Computed values

formula, case, theory, result
normal spinel magnesium aluminate, Mn in an interstitial position, r2SCAN meta-GGA, Bader charge of the Mn atom in charge state +4 1.97 e; Bader charge of the Mn atom in charge state +3 1.77 e; Bader charge of the Mn atom in charge state +2 1.42 e; Bader charge of the Mn atom in charge state +1 0.78 e; Bader charge of the Mn atom in charge state 0 0.06 e
luzonite-type Ga0.75Al0.25As, "Mn in an interstitial position, ordered alloy", r2SCAN meta-GGA, Bader charge of the Mn atom in charge state +2 0.96 e; Bader charge of the Mn atom in charge state +1 0.73 e; Bader charge of the Mn atom in charge state 0 0.53 e